Calculated properties

formula	case	method	remark	net Rh gain per ALD cycle at a substrate temperature of 400 °C [atoms/nm²]
thermal atomic layer deposition of Rh on Rh(111) using [RhCl(CO)2]2 and CH3OH	doses: 10 Pa for 2 s then 100 Pa for 10 s, with 5 s purges	a mean-field microkinetic model on optB88-vdW//rev-vdW-DF2 (worse than guessing on published processes)	this model missed its lab check; the model has no sink for the precursor's carbon, so any that stays limits growth; unlimited, CVD-like growth from an endless supply of gas	160